C₂₄H₁₈CuN₂O₈ (space group P1̄, #2)
functional: r2SCAN+rVV10
magnetic moment per atom: 0.02 μ_B/atom